optB88-vdW on rev-vdW-DF2 geometries gives an ordered monolayer of the sulfonic acid C10H5F17O3S (R-SO3H → RSO3* + ½ H2, R = 1H,1H,2H,2H-perfluorodecyl) on bare Cu(111) surface (2.6 molecules per nm², 1 per cell) (remark: this kind of calculation missed its lab check; such changes were mostly too negative; noisy by about 0.05 eV) a change in work function on coating of -0.24 eV.